Calculated properties

SiH2CH3 adsorbed on Si-terminated tetragonal MoSi2(112) precovered with 8.1 Cl per nm², 1.24 nm² cell by rev-vdW-DF2 (remark: the surface itself rearranges; the layer rearranges into a higher form than its reference, and a lower one may exist; an adsorbed state may be short-lived; the layer has a lower arrangement that the search missed; may include a further rebuilding of the surface) -> shortest bond from adsorbate Si to surface Si 2.40 Å, C-H bond length within the adsorbate 1.10 Å, C-Si bond length within the adsorbate 1.89 Å, Si-H bond length within the adsorbate 1.49 Å